[LDA] V₃CN₂ in P-3m1, No. 164, (10-10) surface, 10.1 Å film: work function φ = 4.64 eV
[r2SCAN] Sr2MnO4 in I4/mmm, (001) surface, 6.3 Å film (remark: not the ground state; doubtful): work function φ = 3.78 eV
[r2SCAN] NbWS₄, ultrathin sheet: work function φ = 6.05 eV
[WC] CoAg in P-6m2, No. 187, (11-20) surface, 8.0 Å film: work function φ = 4.06 eV
[LDA] LaNi₂P₂ in I4/mmm, No. 139, (100) surface, 7.9 Å film: work function φ = 4.06 eV
[r2SCAN+rVV10] Hf₃TiCN₃ in P4mm, No. 99, (110) surface, 4.5 Å film: work function φ = 2.86 eV
[vdW-DF-cx] Al₂Ti in Fm-3m, No. 225, (111) surface, 10.7 Å film (remark: doubtful: the cells may differ in a second way, such as a distortion that only some of them made, so their differences needn't come from the stated change): work function φ = 2.90 eV
[PBEsol] Cr, (001)-oriented slab, about 10 Å thick, with Ni for the outermost Cr: work function φ = 4.95 eV
[PBEsol] C14 YOs₂ in P6₃/mmc, No. 194, (10-10) surface, 4.5 Å film: work function φ = 3.18 eV
[optB88-vdW] hexagonal close-packed Pb, (0001) surface, 17.5 Å film: work function φ = 3.79 eV; vs measured: Pb (fcc, Fm-3m): work function = 4.25 eV (photoelectric emission)
[r2SCAN] TiNiAl₂ in I4/mmm, No. 139, (100) surface, 6.5 Å film (remark: doubtful): work function φ = 4.32 eV
[r2SCAN+rVV10] RuNi in P4/mmm, No. 123, (110) surface, 10.9 Å film: work function φ = 4.97 eV